DFT results

Calculations on an N atom (in N2; bonded to N) of reacted N2O (split into N2 (on Cu) and O (on Cu)) on pristine copper (100) substrate (adsorption density 0.99 nm⁻²) with r2SCAN+rVV10 (remark: other products may be lower) yield a r(N-N) of 1.10 Å and a perpendicular height above the outermost heavy atom of the adsorbate-free substrate of 3.2 Å.